Computed values

crystal & case & theory & DOS near EF (about ±0.2 eV) [states/eV per atom] & spin polarization ratio near the Fermi energy [%] & highest spin magnetic moment among all atomic sites [Bohr magnetons] \\
\hline
PtB & (100) film, about 8 Å thick, with Co for the outermost Pt & DFT (r2SCAN) & 0.402 & -26.69 & 1.536 \\